DFT results

Formula	Space group	Case	Theory	Strain normal to the (001) plane [%]
Ti2NbCu6Al3	P4/mmm	-1.5% biaxial strain in the (001) plane	GGA-PBEsol	1.973
PdIn2F5	P4/mmm	+1% biaxial strain in the (001) plane	r²SCAN	-0.276